Formula; Space group; Case; Theory; Remark; Result
B4CrTa; No. 191; Ti-for-Cr substitution, 1 out of 4; HSE06; doubtful; ΔE_sub -1.98 eV
wurtsalt N2ZnZr; -; (11-20) facet, slab thickness = 4.9 Å; HSE06; -; electron affinity χ 1.91 eV
BeCdP4SiSn; No. 82; -; HSE06; -; "hole effective mass (harmonic mean over directions) 0.265 m₀; enthalpy of mixing ΔH_mix from the I-4 end members BeCdSn2P4 and BeCdSi2P4 31.85 meV/atom"
In2Mg2SrZn2; No. 166; (11-20) facet, slab thickness = 11.5 Å; GAM; doubtful; near-Fermi-level density of states (DOS, window half-width ≈ 0.2 eV) 0.439 states/eV per atom
Sn2Si4CGe5; R3; -; GFN1-xTB (tight binding); -; "elastic stiffness constant C44 5.54 GPa; ν_VRH 0.401; Vickers hardness HV from an empirical formula 2.415 GPa"
Fe3Mg2P; No. 166; -; r2SCAN; not the ground state; "near-Fermi-level density of states (DOS, window half-width ≈ 0.4 eV) 0.643 states/eV per atom; DOS spin polarization near EF -39.18 %; maximum atom-resolved spin moment 2.277 μ_B"
Ba2O6PbSc; No. 225; neutral H at an interstitial site, 40 atoms per supercell, pure elements as reference; r2SCAN; -; formation enthalpy -2.02 eV
HfS3SeSn; No. 44; (110) facet, slab thickness = 15.6 Å; r2SCAN+SOC; -; electron affinity χ 5.33 eV
Zr2Ni2GaSb; Fdd2; V substituting for Zr, 1 in 8; r2SCAN; -; "a 8.452 angstrom; cell length b 8.423 angstrom; cell parameter along the c axis 11.91 angstrom; mean dopant-site bond length (CN = 10) 2.754 angstrom; volume change per atom -1.875 %"
12R-Ba4O12Ru3Zr; -; -; r2SCAN; -; "a 5.813 angstrom; cell parameter along the c axis 28.79 angstrom; density 6.715 g/cm³; ⟨dNN⟩ 2.171 angstrom; average distance from Ru to its 6 nearest neighbors 1.999 angstrom"
Co6V7; No. 166; (10-11) facet, slab thickness = 4.0 Å; r2SCAN; -; work function 4.23 eV
ScNiCu; Cmcm; (100) surface, 7.9 Å film; r2SCAN+rVV10; -; near-Fermi-level density of states (DOS, window half-width ≈ 0.2 eV) 0.649 states/eV per atom
Al2Ru; No. 139; Ag-for-Al substitution, 1 out of 18; HSE06; -; calculated E_gap (HOMO-LUMO) 0.000 eV
CdSTe3Zn3; No. 6; neutral vacant Cd site (next to 1 S and 3 Te), 32 atoms per supercell, pure elements as reference; PBEsol; -; formation enthalpy 2.15 eV
double perovskite CaF6He2Zr; -; (110) facet, slab thickness = 9.0 Å; HSE06; -; electron affinity χ 2.67 eV
B2FeMn2; No. 127; (101) facet, slab thickness = 6.4 Å; r2SCAN; doubtful; surface energy per unit area 3.02 J m⁻²
Ca2CoWO6; Fm-3m; -; PBEsol; doubtful: the cell isn't fully relaxed; ΔEf -2.31 eV per atom
La2O6PdSc; No. 12; N-for-O substitution (4-fold site), 1 out of 18; PBEsol+DMFT; -; "largest long-lived d-shell local moment in the paramagnetic state 0.721 μ_B; largest unscreened (instantaneous) d-shell local moment 1.173 μ_B"
AuPdV; No. 107; (110) facet, slab thickness = 7.8 Å; r2SCAN; doubtful; surface energy per unit area 1.46 J m⁻²
Al5Ni2TaTi2; No. 127; (101) facet, slab thickness = 5.3 Å; HSE06; doubtful: it includes the strain energy of another functional's geometry; surface energy per unit area 2.07 J m⁻²
AlCu2IrSc4; No. 166; (10-10) facet, slab thickness = 4.0 Å; r2SCAN; -; surface energy per unit area 1.61 J m⁻²
Co3NiPt4; No. 139; (100) facet, slab thickness = 3.8 Å; r2SCAN; -; magnetic moment per atom 1.19 μ_B/atom
CuPtRhTi; No. 2; -; HSE06; -; V/N 13.7 Å3/atom
Sc5SbTe4; I4/m; S substituting for Te, 1 in 12; PET-OMat-S (machine-learned potential); -; ΔE_sub -1.66 eV
In3Pd12W; No. 123; neutral In on the Pd site (site 1 of 5), 32 atoms per supercell, pure elements as reference; MS-B86bl; doubtful: it includes the strain energy of another functional's geometry; formation enthalpy 0.98 eV
LaPt2Zn4; P42/mnm; neutral Zn vacancy, 28-atom cell; r2SCAN; -; "mean outward relaxation of the nearest neighbours around the defect -0.037 angstrom; maximum host-atom displacement 0.240 angstrom"
AlZn; No. 129; (100) facet, slab thickness = 12.7 Å; PBEsol; -; work function 4.11 eV
Ba2GaLiS4; No. 11; As-for-S substitution (site 1 of 3), 1 out of 16; PBEsol; -; "total spin moment ms of the cell 1 μ_B; maximum atom-resolved spin moment 0.358 μ_B"
S3Sn2Te; -; Bi-for-Sn substitution (next to 4 S and 2 Te) in a sheet, 1 out of 12; N12; doubtful: it includes the strain energy of another functional's geometry; ΔE_sub 0.99 eV
BiIn2LiSe2; No. 119; -; PBEsol; -; "elastic stiffness constant C44 17.63 GPa; ν_VRH 0.322; longitudinal wave velocity of the polycrystalline aggregate 2.961 km/s; S-wave velocity of the polycrystalline material 1.519 km/s; Debye temperature (elastic) 164.1 K"
CuPtSn2Zn3; No. 194; -; r2SCAN+SOC; -; near-Fermi-level density of states (DOS, window half-width ≈ 0.4 eV) 0.241 states/eV per atom
Ag2Al2Sr; No. 129; (110) facet, slab thickness = 8.8 Å; HSE06; -; calculated energy gap 0.00 eV